First-principles data

DD-PBE0 on HSE06 geometries predicts that S on Si's site next to Se on Si's site in diamond cubic Si (Fd-3m) (charge +1, spin 1/2, about C3v symmetry, nucleus: Si with 4 Si at 2.35 to 2.36 Å, 3.86 Å from the atom with the most spin, mean of 3 alike) (remark: probably depends on the cell's size; sensitive to the k-mesh) has a net spin on the atom (in its Voronoi cell) of 0.006 electrons. HSE06 gives an indium-on-phosphorus antisite defect (In_P) in cubic indium(III) phosphide (F-43m, No. 216) (charge +2, spin 1, about C3v symmetry, nucleus: In with 4 P at 2.54 to 2.57 Å, 6.49 Å from the atom with the most spin, mean of 6 alike) (remark: the ground state is unsure) a net spin on the atom (in its Voronoi cell) of 0.012 electrons, a net s spin on the atom (in its PAW sphere) of 0.002 electrons, a net p spin on the atom (in its PAW sphere) of 0.009 electrons and a net d spin on the atom (in its PAW sphere) of 0.003 electrons. HSE06 predicts that a fluorine–lanthanum defect pair (F_O–La_Hf) in m-hafnium dioxide (charge -1, spin 1/2, on the O site with 3 Hf at a mean 2.08 Å, about C1 symmetry, nucleus: Hf with 7 O at 2.04 to 2.25 Å, 5.62 Å from the atom with the most spin) (remark: this charge is never the stable one) has a net spin on the atom (in its Voronoi cell) of 0.010 electrons, a net s spin on the atom (in its PAW sphere) of 0.001 electrons and a net d spin on the atom (in its PAW sphere) of 0.009 electrons. PBEsol on HSE06 geometries gives a silver atom occupying a gallium lattice site (Ag_Ga) in β-gallia (charge -1, spin 1/2, on the Ga site with 6 O at a mean 2.00 Å, about C1 symmetry, nucleus: Ag with 6 O at 2.08 to 2.41 Å, part of the defect and with the most spin) a net spin on the atom (in its Voronoi cell) of 0.475 electrons. PBEsol on HSE06 geometries gives Sc on Si's site next to Si on C's site in 4H-SiC (P63mc) (4H polytype, charge 0, spin 1/2, on the quasi-cubic site of C and the quasi-cubic site of Si, about C3v symmetry, nucleus: Si with 4 C at 1.90 Å, 3.22 Å from the atom with the most spin) a net spin on the atom (in its Voronoi cell) of 0.004 electrons. DD-PBE0 on HSE06 geometries predicts that a hafnium–silicon defect pair (Hf_Si–Si_N) in β-trisilicon tetranitride (P6_3/m, No. 176) (charge 0, spin 1/2, on the N site with 3 Si at a mean 1.74 Å, about C1 symmetry, nucleus: Si with 4 N at 1.71 to 1.76 Å, 3.49 Å from the atom with the most spin) has a net spin on the atom (in its Voronoi cell) of 0.003 electrons. r2SCAN on HSE06 geometries gives Si on Ga's site next to a vacancy of Ga in zinc-blende GaAs (F-43m) (charge -1, spin 1/2, about C1 symmetry, nucleus: As with 4 Ga at 2.45 to 2.48 Å, 4.08 Å from the atom with the most spin) a net spin on the atom (in its Voronoi cell) of 0.042 electrons. r2SCAN on HSE06 geometries gives Al on Zr's site next to Ti on Hf's site in HfZrO4 (Pc) (polar orthorhombic phase, Hf and Zr in alternate (001) planes, charge 0, spin 1/2, about C1 symmetry, nucleus: Ti with 7 O at 1.89 to 2.60 Å, part of the defect, 3.21 Å from the atom with the most spin) (remark: a lower, rearranged state exists) a net spin on the atom (in its Voronoi cell) of -0.004 electrons. HSE06 gives interstitial Ru in α-Al2O3 (R-3c) (charge +1, spin 1/2, about Ci symmetry, nucleus: Ru with 6 O at 2.08 to 2.23 Å and 2 Al at 2.23 to 2.24 Å, part of the defect and with the most spin) a net spin on the atom (in its Voronoi cell) of 0.767 electrons, a net s spin on the atom (in its PAW sphere) of 0.006 electrons, a net p spin on the atom (in its PAW sphere) of -0.001 electrons and a net d spin on the atom (in its PAW sphere) of 0.755 electrons. HSE06 gives a fluorine–nitrogen defect pair (F_O–N_O) in m-zirconium oxide (charge +1, spin 1/2, on the O site with 3 Zr at a mean 2.09 Å and the O site with 3 Zr at a mean 2.09 Å, about C1 symmetry, nucleus: Zr with 5 O at 2.05 to 2.22 Å, 1 N at 2.13 Å and 1 F at 2.35 Å, 2.13 Å from the atom with the most spin) (remark: this charge is never the stable one) a net spin on the atom (in its Voronoi cell) of -0.005 electrons, a net s spin on the atom (in its PAW sphere) of -0.003 electrons, a net d spin on the atom (in its PAW sphere) of -0.007 electrons and a net f spin on the atom (in its PAW sphere) of 0.001 electrons. DD-PBE0 on HSE06 geometries predicts that an oxygen–sulfur defect pair (O_P–S_P) in 3C-gallium(III) phosphide (charge +1, spin 1/2, about Cs symmetry, nucleus: P with 4 Ga at 2.36 to 2.37 Å, 9.81 Å from the atom with the most spin) (remark: this charge is never the stable one) has a net spin on the atom (in its Voronoi cell) of 0.004 electrons. PBEsol on HSE06 geometries predicts that a scandium atom occupying a tin lattice site (Sc_Sn) in rutile stannic oxide (P4_2/mnm, No. 136) (charge +1, spin 1, about C2v symmetry, nucleus: Sn with 6 O at 2.01 to 2.18 Å, 2.18 Å from the atom with the most spin, mean of 2 alike) (remark: not a gapped ground state in this method) has a net spin on the atom (in its Voronoi cell) of -0.006 electrons. r2SCAN on HSE06 geometries gives an antimony atom occupying an yttrium lattice site (Sb_Y) in bixbyite yttrium(III) oxide (charge +1, spin 1/2, on the Y site with 6 O at a mean 2.28 Å, about C3 symmetry, nucleus: Y with 6 O at 2.24 to 2.36 Å, 3.52 Å from the atom with the most spin, mean of 3 alike) (remark: this charge is never the stable one) a net spin on the atom (in its Voronoi cell) of 0.006 electrons. PBEsol on HSE06 geometries predicts that a vanadium atom occupying a titanium lattice site in anatase titania (charge +2, spin 1/2, about C1 symmetry, nucleus: Ti with 6 O at 1.88 to 2.23 Å, 2.23 Å from the atom with the most spin) (remark: a lower, rearranged state exists) has a net spin on the atom (in its Voronoi cell) of -0.009 electrons. HSE06 predicts that a manganese–fluorine defect pair (Mn_Ga–F_i) in wurtzite gallium(III) nitride (P6_3mc, No. 186) (charge +2, spin 1/2, about Cs symmetry, nucleus: Ga with 4 N at 1.93 to 1.99 Å, 3.19 Å from the atom with the most spin, mean of 2 alike) (remark: may be spin-contaminated) has a net spin on the atom (in its Voronoi cell) of 0.009 electrons, a net s spin on the atom (in its PAW sphere) of 0.003 electrons and a net p spin on the atom (in its PAW sphere) of 0.006 electrons. HSE06 gives a palladium atom occupying a titanium lattice site (Pd_Ti) in tetragonal strontium titanium oxide (charge -1, spin 1/2, about C1 symmetry, nucleus: Pd with 6 O at 1.99 to 2.13 Å, part of the defect and with the most spin) (remark: some of the distortion may be the host's own) a net spin on the atom (in its Voronoi cell) of 0.634 electrons, a net s spin on the atom (in its PAW sphere) of 0.001 electrons, a net p spin on the atom (in its PAW sphere) of -0.003 electrons and a net d spin on the atom (in its PAW sphere) of 0.637 electrons.